r2SCAN-L run on MnPtCu2 (I4/mmm), spins parallel finished: DOS within ~0.4 eV of EF = 0.389 states/eV per atom, electron spin polarization in an energy window around EF = -13.82 %, max. atomic spin moment ms = 3.879 μB
vdW-DF run on MgZr2ScRu2 (I4mm) finished: DOS within ~0.4 eV of EF = 0.672 states/eV per atom
DFT-PBEsol run on MoRu12 (Im-3), -0.75% biaxial strain in the (001) plane finished: DOS within ~0.4 eV of EF = 1.091 states/eV per atom, total energy per atom referenced to zero strain = 3.193 meV atom⁻¹, average in-plane stress (σxx + σyy)/2 (tensile > 0) = -4.398 GPa
mTASK run on L21 FeNi2Ga, spins parallel finished: DOS within ~0.4 eV of EF = 0.722 states/eV per atom, electron spin polarization in an energy window around EF = -50.91 %, max. atomic spin moment ms = 3.331 μB
DFT (LDA) run on Zr2FeAl3 (R-3m), spins tetrahedral finished: DOS within ~0.4 eV of EF = 1.000 states/eV per atom, max. atomic spin moment ms = 1.022 μB
DFT (LDA) run on Ni3P (I-4), -1.2% uniaxial strain along [001] finished: DOS within ~0.4 eV of EF = 0.660 states/eV per atom
sX-LDA run on ordered AlSb0.5As0.5 (P-6m2) finished: DOS within ~0.4 eV of EF = 0.300 states/eV per atom
DFT-PBEsol run on Co2Rh3NiAl6 (Pm) finished: DOS within ~0.4 eV of EF = 0.441 states/eV per atom
DFT (r2SCAN) run on YMn2Co2 (I4/mmm), -1% biaxial strain in the (110) plane (remark: doubtful) finished: DOS within ~0.4 eV of EF = 0.570 states/eV per atom, max. atomic spin moment ms = 3.403 μB, total energy per atom referenced to zero strain = 2.163 meV atom⁻¹, average in-plane stress (σxx + σyy)/2 (tensile > 0) = -2.208 GPa
DFT (LDA) run on Ge3Sc2Se3Te3 (R3m) finished: DOS within ~0.4 eV of EF = 0.226 states/eV per atom
SOGGA run on Ta3WB4 (Cm), Imm2 order finished: DOS within ~0.4 eV of EF = 0.280 states/eV per atom
DFT-PBEsol run on Ca2FeRu3Si2P2 (Iba2) finished: DOS within ~0.4 eV of EF = 0.537 states/eV per atom, energy relative to the C2 ordering = -0.431 meV atom⁻¹
GFN1-xTB (tight binding) run on TaW3S5Se3 (Cm), +2% biaxial strain in the (100) plane finished: DOS within ~0.4 eV of EF = 0.416 states/eV per atom
mBEEF run on Sc4NiPt3Cu4Sn4 (P-43m), +3% biaxial strain in the (001) plane finished: DOS within ~0.4 eV of EF = 0.330 states/eV per atom
rVV10 run on NbW2MoS8 (P3m1), +1.2% uniaxial strain along [1-100] finished: DOS within ~0.4 eV of EF = 0.208 states/eV per atom, total energy per atom referenced to zero strain = 1.522 meV atom⁻¹, longitudinal stress in uniaxial tension (+) or compression (−) = 2.166 GPa
optB88-vdW run on BaV3O8 (C2/m) finished: DOS within ~0.4 eV of EF = 0.299 states/eV per atom, electron spin polarization in an energy window around EF = 88.60 %, max. atomic spin moment ms = 0.828 μB